Within r²SCAN+D3(BJ), Zn₂SCl₂ (P-3m1, #164) (remark: without LO-TO splitting) is found to have a highest zone-center phonon frequency of 299 cm-1.
ZnO (P3m1) (+1.2% biaxial strain in the (0001) plane) was studied in DD-RSH-CAM, where its calculated smallest direct gap equals 3.745 eV. In the lab, unstrained ZnO (P63mc) shows a band gap of 3.3 eV (298 K).